Computed values

r²SCAN predicts that Mg3ZnS4 (P-43m) (temperature: 600) has a phonon thermal conductivity κph in the direction where it is highest, from the Boltzmann equation with r2SCAN at 600 K of 7.98 W/(m K), a κL (avg., isotopically pure, 600 K, r2SCAN-BTE) of 8.14 W/(m K), a relative weight of four-phonon processes in the scattering of heat-conducting phonons at 600 K (r2SCAN Boltzmann transport) of 17.5 %, a thermal-conductivity-weighted median phonon mean free path at 600 K from r2SCAN BTE calculations of 29.9 nm, a lattice thermal conductivity κa at 600 K from r2SCAN BTE calculations of 7.98 W/(m K) and a r2SCAN lattice thermal conductivity κL in the b direction at 600 K from the phonon Boltzmann equation of 7.98 W/(m K).
r²SCAN gives lanthanum hafnate pyrochlore a cell volume per atom of 14.2 Å³ per atom.
r²SCAN gives orthorhombic CoNd5Te2 (Pbam, orthorhombic) a cell volume per atom of 29.1 Å³ per atom.
HSE gives orthorhombic ZnCa2AsN (Fmmm, orthorhombic) (temperature: 300, grain: 50) (remark: without scattering by electrons, k-mesh untested; metallic, and in good metals electrons carry most of the heat; the lattice part leaves out scattering by electrons, so may be too high) a lattice contribution to the thermal conductivity at room temperature, maximum over all directions (Boltzmann transport, HSE06) of 2.57 W/(m K), a mean phonon thermal conductivity κph at room temperature for isotopically pure material (Boltzmann transport, HSE06) of 2.48 W/(m K), a phonon thermal conductivity along a at room temperature from the BTE with HSE06 force constants of 2.44 W/(m K), a phononic thermal conductivity κph parallel to the crystallographic b axis at room temperature from the BTE at the HSE06 level of 2.34 W/(m K) and a lattice thermal conductivity along the c axis at room temperature (BTE, HSE06) of 2.57 W/(m K).
derived from AMSET without the carriers' screening of phonons (r2SCAN's bands fitted to HSE06's, with spin-orbit coupling), and from the phonons' Boltzmann equation (r2SCAN+rVV10) predicts that MgTeO4 (P21/c) (temperature: 900, bands: hse06, carriers: holes, doping: 19) has a maximum p-type thermoelectric figure of merit at 900 K (κL scaled from 300 K) of 0.0275.
derived from AMSET without the carriers' screening of phonons (r2SCAN's bands fitted to HSE06's, with spin-orbit coupling), and from the phonons' Boltzmann equation (r2SCAN) predicts that Sr2La2O5 (Cmce) has a peak n-type ZT at 600 K with the lattice thermal conductivity scaled from 300 K of 0.076.
AMSET without the carriers' screening of phonons (r2SCAN's bands fitted to HSE06's, with spin-orbit coupling) predicts that tetragonal In2CdGeN4 (I-42m, tetragonal) has a POP share of the total hole scattering rate at 600 K (pure crystal) of 90 %, a best-to-worst-axis S²σ ratio at 600 K from AMSET, at the hole concentration that maximises the best-axis S²σ of 1.3, a (S²σ)_max for hole doping along the highest-PF axis (AMSET, T = 600 K) of 22.0 μW/(cm K²), an electrical conductivity σ computed with AMSET for 10¹⁹ cm⁻³ hole doping at 600 K of 13 S/cm and a μh (p = 10¹⁹ cm⁻³, 600 K, AMSET) of 8 cm²/(V s).
optB86b-vdW predicts that PtTe2 (P-3m1) has a ρ of 9.96 g/cc, a decomposition energy (negative if stable) of -72 meV per atom and a Fermi-level density of states of 0.46 per eV per atom. As measured, it has a density of 9.8 g/cm³ (CdI2 type, single crystal, slightly Pt-deficient, trace S, hydrostatic weighing).
r2SCAN0 gives tetragonal Sn2TiO4 (P4_2/mbc, tetragonal) a magnetization M of 0.00 μ_B/atom.
r²SCAN gives tetragonal ZnCdGe2P4 (I-4, tetragonal) a lattice thermal conductivity κa at room temperature from r2SCAN BTE calculations of 19.38 W/(m K), a r2SCAN lattice thermal conductivity κL in the b direction at room temperature from the phonon Boltzmann equation of 19.38 W/(m K), a κL along c at room temperature (r2SCAN-BTE) of 19.09 W/(m K), a thermal-conductivity-weighted median phonon mean free path at room temperature from r2SCAN BTE calculations of 370.2 nm, a κL (avg., isotopically pure, 300 K, r2SCAN-BTE) of 20.50 W/(m K) and a relative weight of four-phonon processes in the scattering of heat-conducting phonons at room temperature (r2SCAN Boltzmann transport) of 9.5 %.
HSE06+D3 predicts that Bi2Te3 (Pnma) has a magnetization M of 0.00 μ_B/atom.
r²SCAN gives rhombohedral tristrontium aluminate (Sr3Al2O6) (R-3c, rhombohedral) a cell volume per atom of 15.3 Å³ per atom.
r²SCAN predicts that the (01-1) face of triclinic Zr5Mg2O12 (P-1, triclinic) has a surface formation energy of 1.06 J m⁻².
r²SCAN predicts that monoclinic GeSiS3 (P2_1/c, monoclinic) has a magnetization M of 0.00 μ_B/atom.
r2SCAN+rVV10 predicts that MgHgTe2 (P-4m2) has a shear modulus of 13 GPa and a Young's modulus of 35 GPa.
rev-vdW-DF2 predicts that trigonal Ga2Ca2SeS4 (P-3m1, trigonal) has a ρ of 3.37 g/cc and a decomposition energy (negative if stable) of 106 meV per atom.